{"formula": "monoclinic LaIn2BiSe4", "sg": "P2/m", "xc": "PBEsol0", "computed band gap [eV]": 0.91}
{"formula": "monoclinic Rb2KTlI4", "sg": "P2/m", "case": "neutral Tl vacancy, 32-atom host supercell", "xc": "SOGGA", "net spin moment of the cell [μB]": 1.002, "largest spin moment on one atom [μB]": 0.081}